Computed values

| Crystal | System | Theory | Remark | Result |
|---|---|---|---|---|
| Mo in place of one Ta atom 4.2 Å below the Si-terminated TaSi2(10-12) surface | - | rev-vdW-DF2 | this method missed its lab check on pure metals | substitutional energy of Mo at the Ta site (μ_Mo and μ_Ta from the pure solids) 0.18 eV |
| (110) surface of molybdenum with a 2×1 superstructure of oxygen in threefold hollows at half-monolayer coverage | C atom (bonded to H and 2 C; one of 2 alike) of intact adsorbed (benzene)(1,3-cyclohexadiene)ruthenium, coverage 0.89 per nm² | RPBE ΔSCF on r²SCAN+rVV10 geometries | not checked against measurements; partly dissociated, with a bond stretched by over 18%; at best metastable, as a reacted form is lower | core-level C 1s binding-energy shift (relative to C bonded to H, 2 C and Ru in gaseous Ru(C6H6)(chd), 1.41, 1.42 and 2.21 Å from its heavy neighbours, after adding the adsorbate-free surface's work function) -1.58 eV |
| the aqueous half-reaction [Fe(OH)(H2O)5]²⁺ + e⁻ ⇌ [Fe(OH)(H2O)5]⁺ | - | ωB97M-V/SMD//B3LYP-D4 with no outer waters and a literature proton hydration energy | this method missed its lab check; the method's mean absolute error on like measurements is 0.49 V | E° vs SHE 1.06 V |
| amorphous In-Ga-Zn oxide (In:Ga:Zn = 2:1:1) | Zn atom (bonded to 4 O; 2.82 Å from the defect) at an O vacancy (charge +2; the missing O was bonded to 3 In; nearest metals In at 2.2 Å, In at 2.5 Å, Ga at 2.7 Å, Zn at 2.7 Å and Zn at 2.8 Å) | LAK on r²SCAN geometries | such values missed their lab check; a learned potential made the glass; includes a lasting rearrangement of the glass | ⁶⁷Zn NMR quadrupolar coupling parameter C_Q 25.7 MHz |